The (100) surface of RbCaCl3 (I4/mcm) (14.7 Å film) was studied in HSE06, where its ionization energy equals 8.0 eV.

Within optB88-vdW, the (001) surface of LaIr4Ge6 (I-42m) (13.4 Å film) (remark: doubtful: it includes the strain energy of another functional's geometry) is found to have a surface energy of 1.1 J/m2.

Within BLYP, Nb_Mo in Co1 Mo2 Rh1 (P4/mmm, #123) (1 in 16) is found to have a density of states within about 0.4 eV of the Fermi level of 0.780 states/eV per atom.

Within PBEsol, Ag2 Ge1 S3(001) surface (P2₁/c, #14) (11.7 Å film) is found to have an electron affinity of 3.9 eV.